Calculated properties

zirconium titanium telluride (Zr₂TiTe₆) in C2/m, freestanding sheet, 1 monolayer
functional: HSE06+D3(BJ)
work function: 4.84 eV

yttrium nickel selenide (Y₂Ni₂Se) in R3̄m, (101̄1) surface plane, thickness t = 13.4 Å
functional: DFT-r2SCAN
work function: 2.73 eV